Calculated properties

| crystal | space group | case | method | adsorption energy of intact O2 (RPBE) [eV] |
|---|---|---|---|---|
| NdAg6Zn6 intermetallic | Immm | (010) face | RPBE | -2.50 |